Computed values

Compound & Space group & Case & Method & Remark & Result \\
\hline
InGaZnO$_{4}$ (amorphous, low density, 5.53 g/cm³) & - & O atom (bonded to 2 In and 2 Ga; 3.89 Å from the defect) at an O vacancy holding one H (charge +1; as H on metal; the missing O was bonded to 2 In, 1 Ga and 1 Zn; nearest metals Ga at 1.7 Å, Zn at 2.0 Å, In at 2.6 Å, In at 2.9 Å and Ga at 3.2 Å) & DFT-r2SCAN & not checked against measurements; a learned potential made the glass; without the cell's charged background, about 0.2 eV higher per unit of positive charge; with the core hole its sign may differ & O 1s BE shift (initial state only) vs. mean O BE of the defect-free film 0.21 eV; initial-state chemical shift of the O 1s XPS binding energy from the same atom's defect-free value 0.14 eV \\
(2×1) phase of H-covered Si(001) & - & band of the wag of SiH2 bonded to two Si (2 modes per cell) at the reacting site before the step H* + H* → H2(g) (with one atom from each of two neighbouring top atoms that aren't dimerised (SiH-H and SiH-H); each site atom also has an outer H), 2.4 nm² per periodic cell & DFT-PBEsol & not checked against measurements; rough, from few k-points & IR intensity per cell summed over both in-plane directions 1600 km/mol \\
baddeleyite-type hafnium(IV) oxide & - & Ir-for-Hf substitution (Ir$_{Hf}$), most stable configuration of each charge state & DFT-HSE06 & the spin is unsure; not checked against measurements & relaxation volume for q = +1, E$_{F}$ at the VBM -5.4 Å^3; relaxation volume (charge state +1, electron reservoir at the CBM) -5.3 Å^3; linear strain dependence of the formation energy under in-plane biaxial tension on (001), defect charge +1, Fermi level pinned at the valence band edge 100 meV/%; strain derivative of the defect formation energy under uniaxial tension along [100], charge state +1, Fermi level at the VBM 45 meV/% \\
beta-trisilicon tetranitride & P6$_{3}$/m & P-for-Si substitution (P$_{Si}$), charge -2, spin 1/2, about C1 symmetry, nucleus: P with 2 N at 1.73 to 1.76 Å, part of the defect and with the most spin & DD-PBE0 on HSE06 geometries & this charge is never the stable one & net spin within the atom's Voronoi cell 0.574 electrons \\
zinc-blende SiGe & F-43m & P on Si's site next to interstitial H, an ordered alloy, charge +1, spin 1/2, about C3v symmetry, nucleus: Ge with 4 Si at 2.39 to 2.40 Å, 3.62 Å from the atom with the most spin, mean of 3 alike & DD-PBE0 on HSE06 geometries & this charge is never the stable one; the isotropic part lacks core polarization & ⁷³Ge isotropic HF parameter a -10.9 MHz; uniaxial part (A∥ − A$_{iso}$)/2 of the Ge-73 hyperfine tensor -0.99 MHz \\
α-cristobalite SiO$_{2}$(101) with 4.9 single Si-OH groups per nm² & - & reaction O-SiH2(NEt2)* + H2O → O-SiH2(OH)* + HNEt2 (co-reactant's ligand exchange; following O-H* + SiH2(NEt2)2 → O-SiH2(NEt2)* + HNEt2; the grafted Si is bonded to one O of the surface), in-plane supercell area 1.63 nm² & r²SCAN+rVV10 & not checked against measurements & precursor-state adsorption energy before reaction (negative = bound) -0.71 eV; energy of reaction between isolated reactants and isolated products -0.26 eV; ΔE$_{rxn}$ from the separated reactants to the separated products, at the most favourable site found -0.49 eV; pre-desorption reaction energy, from separated reactants to adsorbed products -1.13 eV; desorption energy of the gaseous product 0.88 eV \\
zinc-blende indium monophosphide & - & Ir-for-In substitution (Ir$_{In}$), overall spin moment 1 μB when the defect charge is +1, 2 μB when it is 0 & HISS & the spin is unsure; this method missed its lab check & (+/0) level relative to the valence band maximum 0.75 eV; (+/0) level's depth below the conduction band minimum 0.98 eV \\
gaseous FeI & - & - & r²SCAN-D4//PBE0-D3(BJ) & a ground state's spin is unsure & energy of the sextet relative to the quartet -0.9 kJ/mol \\